[r2SCAN] Cu₄PdNiSn₂ (Pmm2), biaxial ε∥ = -2%, (001) plane: density of states within about 0.2 eV of the Fermi level = 0.359 states/eV per atom, energy relative to the unstrained cell = 7.398 meV/atom, mean in-plane stress, positive in tension = -4.304 GPa
[LDA] WGe2 (I4/mmm): density of states within about 0.2 eV of the Fermi level = 0.277 states/eV per atom, mean Fermi velocity = 4.706 10⁵ m/s
[vdW-DF2] WTiSe2Te2 (P3m1): density of states within about 0.2 eV of the Fermi level = 0.308 states/eV per atom
[PBE] hcp ruthenium metal: density of states within about 0.2 eV of the Fermi level = 0.777 states/eV per atom, mean Fermi velocity = 7.062 10⁵ m/s
[LDA] Na₂TlAlCl₆ (P4/mmm): density of states within about 0.2 eV of the Fermi level = 0.081 states/eV per atom
[WC] ZrNiSn (P-62m), on the lattice of ZrNiAl: density of states within about 0.2 eV of the Fermi level = 0.839 states/eV per atom
[r2SCAN] rock salt titanium mononitride (Fm-3m), biaxial ε∥ = -1.5%, (001) plane: density of states within about 0.2 eV of the Fermi level = 0.398 states/eV per atom, mean Fermi velocity = 7.417 10⁵ m/s, energy relative to the unstrained cell = 9.694 meV/atom, mean in-plane stress, positive in tension = -11.21 GPa
[rSCAN] RuMnO₄ (Cmmm) (remark: doubtful): density of states within about 0.2 eV of the Fermi level = 0.281 states/eV per atom, spin polarisation near the Fermi level = 68.64 %, largest spin moment on one atom = 2.826 μB
[TPSS] Mo₅Ni (P-6m2): density of states within about 0.2 eV of the Fermi level = 1.132 states/eV per atom
[PBEsol] YInP₂ (P4/mmm): density of states within about 0.2 eV of the Fermi level = 0.362 states/eV per atom, mean Fermi velocity = 5.506 10⁵ m/s
[r2SCAN] ThBi2 (P4/nmm), at 2 GPa: density of states within about 0.2 eV of the Fermi level = 0.370 states/eV per atom
[LDA (VWN)] GdCuPb (P6₃/mmc) (remark: doubtful): density of states within about 0.2 eV of the Fermi level = 0.527 states/eV per atom, spin polarisation near the Fermi level = -34.32 %
[PBE+D3(BJ)] ruthenium disulphide (P-3m1): density of states within about 0.2 eV of the Fermi level = 1.180 states/eV per atom, mean Fermi velocity = 2.460 10⁵ m/s, spin polarisation near the Fermi level = -15.41 %, largest spin moment on one atom = 0.347 μB, energy relative to the pyrite structure = 443.0 meV/atom
[LDA] SiC (P-6m2): density of states within about 0.2 eV of the Fermi level = 0.290 states/eV per atom, mean Fermi velocity = 10.66 10⁵ m/s
[PBEsol+SOC] antifluorite Mg2Sn (Fm-3m) (remark: doubtful): density of states within about 0.2 eV of the Fermi level = 0.091 states/eV per atom
[LDA] Nb₃MoCrN₅ (P3m1): density of states within about 0.2 eV of the Fermi level = 0.446 states/eV per atom